Formula & Space group & observed & Method & Result \\
\hline
sodium borofluoride (NaBF₄) & I-4 & NaBF4 (orthorhombic, Cmcm): density 2.47 g/cm³ (293 K) & GGA-PBE & volumetric mass density 1.36 g cm⁻³; signed distance to the hull of all other phases (positive above) 26 meV per atom; cohesive energy (E_coh) 4.92 eV per atom \\
BaAu₂H₈ & I4/mmm & - & r²SCAN & volumetric mass density 5.41 g cm⁻³; cohesive energy (E_coh) 2.57 eV per atom \\
K₂BaWO₅ & P4/n & - & GGA-PBE & volumetric mass density 5.05 g cm⁻³; signed distance to the hull of all other phases (positive above) 49 meV per atom; cohesive energy (E_coh) 5.31 eV per atom \\
ThAsTe & I4/mmm & - & r2SCAN+rVV10 & volumetric mass density 8.85 g cm⁻³; signed distance to the hull of all other phases (positive above) -53 meV per atom; cohesive energy (E_coh) 5.38 eV per atom; electronic DOS g(EF) 0.27 per eV per atom \\
CrMoN₂ & P6₃/mmc & - & r²SCAN & volumetric mass density 7.90 g cm⁻³; cohesive energy (E_coh) 5.16 eV per atom; electronic DOS g(EF) 0.38 per eV per atom \\
BaAg₂SiSe₄ & I-42m & density 5.631 g/cm³ (tetragonal, calculated from X-ray cell) & r2SCAN+rVV10 & volumetric mass density 5.63 g cm⁻³; signed distance to the hull of all other phases (positive above) -10 meV per atom; cohesive energy (E_coh) 3.94 eV per atom \\
MgMn₄O₈ & Cm & - & r²SCAN & volumetric mass density 4.67 g cm⁻³; signed distance to the hull of all other phases (positive above) 2 meV per atom; cohesive energy (E_coh) 5.08 eV per atom \\
MnTiO(PO₄) & C2/c & - & r²SCAN & volumetric mass density 3.81 g cm⁻³; signed distance to the hull of all other phases (positive above) 46 meV per atom; cohesive energy (E_coh) 5.79 eV per atom \\
Na₄Be₂O(BO₃)₂ & C2 & - & r²SCAN & volumetric mass density 2.72 g cm⁻³; signed distance to the hull of all other phases (positive above) 33 meV per atom; cohesive energy (E_coh) 5.37 eV per atom \\
KCrTi₂O₆ & C2/m & - & r2SCAN+U & volumetric mass density 3.72 g cm⁻³ \\
Ni₃IrTa₂Te₄ & P2₁/m & - & r2SCAN+rVV10 & volumetric mass density 10.11 g cm⁻³; signed distance to the hull of all other phases (positive above) 47 meV per atom; cohesive energy (E_coh) 5.30 eV per atom; electronic DOS g(EF) 0.44 per eV per atom \\
CsPdPb & P4/nmm & - & r²SCAN & volumetric mass density 6.83 g cm⁻³; signed distance to the hull of all other phases (positive above) 24 meV per atom; cohesive energy (E_coh) 2.85 eV per atom; electronic DOS g(EF) 0.24 per eV per atom \\
zirconium(II) iodide (ZrI₂) & Pnma & - & r2SCAN+rVV10 & volumetric mass density 5.91 g cm⁻³; signed distance to the hull of all other phases (positive above) -57 meV per atom; cohesive energy (E_coh) 4.01 eV per atom \\
Ca₂BeAs₂ & Cmce & - & r²SCAN & volumetric mass density 3.13 g cm⁻³; signed distance to the hull of all other phases (positive above) 154 meV per atom; cohesive energy (E_coh) 3.71 eV per atom \\
Cs2CuAuSe6 & C2 & - & r2SCAN+rVV10 & volumetric mass density 5.57 g cm⁻³; signed distance to the hull of all other phases (positive above) 40 meV per atom; cohesive energy (E_coh) 3.13 eV per atom \\
GdCuAs2 & P4/nmm & - & r²SCAN & volumetric mass density 8.09 g cm⁻³; signed distance to the hull of all other phases (positive above) -39 meV per atom; cohesive energy (E_coh) 4.33 eV per atom; electronic DOS g(EF) 0.22 per eV per atom \\